Computed values

NiAlF6 (space group P21/c)
functional: r2SCAN+U
remark: the magnetic order is undecided
maximum local magnetic moment: 0.97 μB
magnetic polarization J: 0.14 T
energy change from FM to the most stable non-FM ordering: 0.0 meV per magnetic atom